Simulation summary

## GePb3C3Sn (11-20) surface (space group P3m1), 9.9 Å film
r2SCAN+rVV10 results
remark: doubtful: it includes the strain energy of another functional's geometry
surface energy: 1.02 J/m²

## HfZr2Se6 (space group R-3), 2D form, 2 layers
HSE06@PBE results
conduction band minimum below the vacuum level: 4.70 eV

## Ni2Al5 (space group P63/mmc)
r²SCAN results
cell parameter a: 7.772 Å
cell parameter along the c axis: 7.403 Å

## TaMoC2 (space group P-6m2)
PBEsol results
mean density of states in a window of roughly ±0.2 eV centred on EF: 0.510 states/eV per atom
⟨vF⟩: 3.673 10⁵ m/s
Hill shear modulus: 190.6 GPa
Young's modulus (Voigt–Reuss–Hill average): 481.7 GPa
C11: 566.0 GPa
C12: 228.3 GPa